Boltzmann equation in r2SCAN+rVV10 run on Sr4HfSb4 [P-43n], temperature: 300 finished: r2SCAN BTE lattice thermal conductivity at room temperature, averaged over x, y and z = 1.13 W m⁻¹ K⁻¹, smallest eigenvalue of the κ_L tensor at room temperature (r2SCAN-BTE) = 1.13 W m⁻¹ K⁻¹, κ_L,max/κ_L,min at room temperature (r2SCAN, BTE) = 1.00, mode-averaged phonon linewidth normalized by frequency at room temperature in r2SCAN with van der Waals corrections = 2.0 %, off-diagonal share of the phonon thermal conductivity at room temperature (r2SCAN including dispersion interactions) = 21 %
r²SCAN run on bixbyite Sc₂O₃ finished: heat of formation = -3.9 eV per atom; vs experiment: formation enthalpy -455.6 kcal/mol (298 K)
r²SCAN run on Ca₂BN₂ [R3̄m], spin-orbit: if heavy finished: 300 K resistivity of 8-nm-wide square nanowires from r2SCAN, corrected for spin-orbit interaction where applicable = 43.6 uOhm cm, phonon-limited resistivity–density product at room temperature = 57.6 μΩ cm g/cm³
r²SCAN run on MgTaVCoIr₂Sb₃ [Pna2₁] finished: heat of formation = -0.1 eV per atom
optB86b-vdW run on PtSiS [P2₁3] finished: magnetic moment per atom = 0.0 Bohr magnetons per atom
r²SCAN run on Li₅CuBi₂ [P4̄m2], (101) surface plane finished: specific surface energy = 0.4 J m⁻²
r²SCAN run on NaGaSi₃As₂ [R3m], (0001) surface plane finished: specific surface energy = 0.4 J m⁻²
GGA-PBEsol run on NaLi₂Y₂Zr₄N₈ [P3m1] finished: incompressibility = 142 GPa
Boltzmann equation in the hybrid HSE06 run on TlGaAl2S5 [Pna21], temperature: 300 finished: mode-averaged relative phonon linewidth ⟨Γ/ω⟩ (HSE06 + BTE, 300 K) = 8.40 %
r2SCAN, from the optical spectrum run on RaNbO₃ [Pm3̄m] finished: plasma frequency of the conduction electrons = 4.55 eV
Boltzmann equation in PET-MAD, on a structure that the potential relaxed and DFT didn't run on YHSe [P6̄m2], temperature: 300, grain: 20 finished: average lattice thermal conductivity at room temperature for a grain size of 20 nm (BTE, machine-learning potential) = 6.47 W m⁻¹ K⁻¹
the Bethe-Salpeter equation (on r2SCAN's bands) run on Ca₂AlVO₆ [P2₁/c] finished: E_b^BSE (lowest singlet exciton) = 0.788 eV, energy of the first bright exciton relative to the lowest singlet exciton = 517 meV, E(first non-dark singlet) − E(S_1) = 387 meV, singlet–triplet exchange splitting of the lowest exciton = 229.3 meV
r2SCAN+U run on W₇O₁₈(PO₄)₂ [P321], (0001) surface plane finished: specific surface energy = 0.1 J m⁻²
HSE run on K5(O2)Br3 [Pcca] finished: calculated smallest direct gap = 3.23 eV
r²SCAN run on Cu₂HgTiS₄ [P4̄2m], (001) surface plane (remark: may be polar) finished: specific surface energy = 0.5 J m⁻²
r2SCAN+rVV10 run on MgSi₂P₂Cl₂ [R3̄m], (0001) surface plane finished: ionization potential = 5.3 eV
r²SCAN run on RuPo2 [Pa-3] finished: calculated electronic band gap = 0.2 eV
HSE run on ordered ZnGe₀.₅Si₀.₅N₂ [I4̄] finished: calculated electronic band gap = 4.0 eV
r²SCAN run on ReB₃ [P6₃/mmc], (101̄4) surface plane finished: work function φ = 5.3 eV
r²SCAN run on Ra₃GaN₃ [P6₃/m], temperature: 300 (remark: without scattering by electrons) finished: largest eigenvalue of κ_lat (r2SCAN, phonon BTE, T = 300 K) = 2.83 W m⁻¹ K⁻¹, κ_L (avg., isotopically pure, 300 K, r2SCAN-BTE) = 1.85 W m⁻¹ K⁻¹, r2SCAN phonon thermal conductivity in the a direction at room temperature from Boltzmann transport theory = 1.35 W m⁻¹ K⁻¹, BTE-calculated b-direction phonon thermal conductivity κ_ph at room temperature in r2SCAN = 1.35 W m⁻¹ K⁻¹, lattice thermal conductivity along the c axis at room temperature (BTE, r2SCAN) = 2.83 W m⁻¹ K⁻¹
r²SCAN run on LaGa₂ [P6/mmm] finished: r2SCAN resistivity of a square wire of width 8 nm at room temperature = 62.4 uOhm cm
r²SCAN run on Be2GeSiN4 [I-4] finished: incompressibility = 223 GPa
r²SCAN run on BaPbLa2Ga2O8 [P-1] finished: cell volume per atom = 15 Å³ per atom
r²SCAN run on CsHf3SnBi4 [P6/mmm] finished: magnetic moment per atom = 0.0 Bohr magnetons per atom
HSE run on Na₃GaF₆ [Ia3̄] finished: calculated smallest direct gap = 8.02 eV, density ρ = 3.16 g/cm^3, ΔE vs. competing phases = 20 meV atom⁻¹
Boltzmann equation in r2SCAN run on LaCo₃O₆ [Cmcm], temperature: 300 finished: r2SCAN BTE lattice thermal conductivity at room temperature, averaged over x, y and z = 34.70 W m⁻¹ K⁻¹, κ_lat along the lowest-conductivity axis (T = 300 K, r²SCAN) = 13.45 W m⁻¹ K⁻¹, lattice thermal conductivity anisotropy κ_max/κ_min at room temperature (r2SCAN) = 3.7, mean relative phonon linewidth at room temperature (r2SCAN) = 0.5 %, fractional contribution of intermode tunnelling to κ_ph at room temperature from the phonon Boltzmann equation in r2SCAN = 0.97 %
r2SCAN+rVV10 run on ZnO [Pnma] finished: magnetic moment per atom = 0.0 Bohr magnetons per atom; vs experiment: ZnO (P63mc): saturation moment per atom 0.0045 μB (298 K, defect-induced magnetism, 480 nm thick film, maximum versus thickness; bulk is diamagnetic, SQUID magnetometry)
r²SCAN run on PbTa₂O₆ [C2/c] finished: modulus of rigidity = 65 GPa, Young's modulus E = 165 GPa
r²SCAN run on Hf₃S [Cmcm] finished: magnetic moment per atom = 0.0 Bohr magnetons per atom
HSE run on Be₂BPN₄ [Pc] finished: cell volume per atom = 7 Å³ per atom
r²SCAN run on YPdGa₂ [Cmcm] finished: cell volume per atom = 18 Å³ per atom
r2SCAN+U run on CoRh2O4 [Fd-3m] finished: cell volume per atom = 11 Å³ per atom